{"formula": "Co1 Mo1 Ru4", "sg": "R3", "case": "(0001) biaxial strain, ε = +0.8%", "xc": "PBEsol", "theoretical band gap [eV]": 0.00}
{"formula": "Mg1 S6 V2", "sg": "C2/m", "case": "(001) biaxial strain, ε = -1.5%", "xc": "SOGGA11-X", "theoretical band gap [eV]": 3.22}
{"formula": "Cs1 I6 La1 Tl2", "sg": "R3", "xc": "r2SCAN", "theoretical band gap [eV]": 3.08}
{"formula": "In2 S3 Sb2 Te3", "sg": "R-3m", "xc": "HISS+SOC", "theoretical band gap [eV]": 0.00}
{"formula": "In3 S6 Sc1", "sg": "R3", "xc": "M08-SO", "theoretical band gap [eV]": 4.32}
{"formula": "Ga4Al2P3As3", "sg": "P-4m2", "case": "+3% uniaxial strain along [100]", "xc": "HSE06", "theoretical band gap [eV]": 1.85}
{"formula": "Mg1 Ru2 Ta1", "sg": "P4/mmm", "xc": "PBEsol", "theoretical band gap [eV]": 0.00}
{"formula": "Ag1 Cu1 Zn2", "sg": "I-4m2", "xc": "HISS+SOC", "theoretical band gap [eV]": 0.00}
{"formula": "Cs3TaS2Se2", "sg": "Fmm2", "case": "-1% biaxial strain in the (001) plane", "xc": "HSE06", "theoretical band gap [eV]": 3.42}
{"formula": "ordered Sc0.25Al0.75N", "sg": "P3m1", "case": "(0001) biaxial strain, ε = -1%", "xc": "DD-RSH-CAM", "theoretical band gap [eV]": 4.98}
{"formula": "Al4 Ba1 Ge2 Si1", "sg": "P4/mmm", "xc": "SG4", "theoretical band gap [eV]": 0.00}
{"formula": "ordered AlP0.5As0.5", "sg": "P-4m2", "case": "+2.4% strain along the [001] axis, no transverse cell relaxation", "xc": "r2SCANh", "theoretical band gap [eV]": 2.01}
{"formula": "Cr1 Ir1 Ru5 Ti1", "sg": "Amm2", "xc": "HSE06", "theoretical band gap [eV]": 0.00}
{"formula": "SrPbMgO2ICl", "sg": "Cm", "case": "on the lattice of SrPbCdO2ICl", "xc": "mBJ", "theoretical band gap [eV]": 3.94}
{"formula": "ordered In0.6Al0.4As", "sg": "R3m", "case": "+3% [0001] uniaxial strain", "xc": "evGW0@r2SCAN", "theoretical band gap [eV]": 0.82}
{"formula": "Pb1 Se3 Sn3 Te1", "sg": "Amm2", "xc": "SG4", "remark": "doubtful: the cells may differ in a second way, such as a distortion that only some of them made, so their differences needn't come from the stated change", "theoretical band gap [eV]": 0.00}